First-principles data

[HSE06 on r2SCAN geometries] Ga2O3 in the amorphous state, O atom (bonded to 3 Ga; 3.53 Å from the defect) at interstitial H (charge +1; as a hydroxyl; nearest metals Ga at 2.5 Å, Ga at 2.6 Å, Ga at 2.6 Å, Ga at 3.2 Å and Ga at 3.3 Å) (remark: such values missed their lab check; a learned potential made the glass): nuclear quadrupole coupling constant C_Q of ¹⁷O = 6.51 MHz
[rev-vdW-DF2//r2SCAN+rVV10] dehydrated surface of amorphous SiO2 bearing strained, exposed Si centers and 1.4 free OH groups per square nanometer, reaction HfCp(NMe2)3 → Hf(C5H5)(NMe2)2* + NMe2* (opening one of the surface's Si-O bonds; HfCp(NMe2)3 = (cyclopentadienyl)tris(dimethylamido)hafnium), 1.45 nm² cell (remark: r2SCAN+rVV10 missed its lab check on barriers; a lower path may exist; an unconfirmed saddle; one patch of a glass that a learned potential made; the slab has a lower form): TS energy relative to separated reactants = -1.99 eV